Computed values

| Formula | Space group | System | Functional | Remark | Result |
|---|---|---|---|---|---|
| SnNaF2Cl | P21/m | neutral Cl monovacancy (V_Cl), 30-site supercell, all Δμ = 0 relative to the elemental phases | r2SCAN+D3(BJ)-ATM | - | E_f 3.7 eV |
| CoC14N2H18O5 | Pm | F-for-O substitution (F_O) (site 1 of 5), substitution level 1/5 | DFT-HSE06 | - | computed electronic gap between occupied and empty levels 1.456 eV; total spin moment m_s of the cell 2 μ_B; maximum atom-resolved spin moment 2.612 μ_B |
| francium rubidium tantalum telluride FrRb2TaTe4 | I-42m | (001) surface plane, 9.2 Å thick film | DFT-HSE06 | - | average nearest-neighbour interatomic distance 3.015 Å; height difference between the highest and lowest nuclei in the film 7.319 Å; min. internuclear distance 2.598 Å |
| ReK3C4N4O2 | P-1 | neutral N antisite on the C site (N_C) (site 1 of 2), 28-site supercell, all Δμ = 0 relative to the elemental phases | vdW-DF2 | - | E_f 1.0 eV |
| intermetallic CoPdCuSn | P3m1 | (11-20) surface plane, 3.9 Å thick film | DFT-HSE06 | doubtful | work function 4.1 eV |
| VZr4CN4 | P1 | neutral Zr monovacancy (v_Zr) (site 1 of 4), cell size N_atoms = 30 | DFT-HSE06 | - | DOS near E_F (about ±0.4 eV) 0.244 states/eV per atom |
| Zn2STe | P3m1 | neutral Zn monovacancy (V_Zn) (site 4 of 8), cell size N_atoms = 48 | DFT-r2SCAN | doubtful | total spin moment m_s of the cell 0.408 μ_B; maximum atom-resolved spin moment 0.063 μ_B |
| sodium fluoride NaF3 | R-3m | - | DFT-PBEsol | - | low-frequency dielectric constant 9 |